Calculated properties

Within DFT (r2SCAN), the Cu_Y defect in cubic yttrium(III) oxide (charge -2, on the Y site with 6 O at 2.25 to 2.33 Å) (remark: such values missed their lab check, which had only other elements) is found to have an initial-state Y 3d binding-energy shift from the perfect crystal (mean over 2 atoms 3.3 Å from the defect's centre) of -0.53 eV, an initial-state Y 3d binding-energy shift from the perfect crystal (one atom 3.5 Å from the defect's centre) of -0.61 eV, an initial-state Y 3d binding-energy shift from the perfect crystal (one atom 3.6 Å from the defect's centre, the lower in value of 2 sorts there) of -0.70 eV, an initial-state Y 3d binding-energy shift from the perfect crystal (mean over 2 atoms 3.6 Å from the defect's centre, the higher in value of 2 sorts there) of -0.47 eV, an initial-state Y 3d binding-energy shift from the perfect crystal (one atom 3.8 Å from the defect's centre) of -0.85 eV and an initial-state Y 3d binding-energy shift from the perfect crystal (one atom 4.0 Å from the defect's centre) of -0.74 eV.